Simulation summary

MgCd₂ZnS₄ (space group P4̄2m) | r2SCAN | theoretical density 3.972 g/cc | average nearest-neighbor distance 2.414 Å | cell length a 5.694 Å | unit-cell parameter c 5.710 Å | average distance from Mg to its 4 nearest neighbors 2.451 Å | average distance from Cd to its 4 nearest neighbors 2.536 Å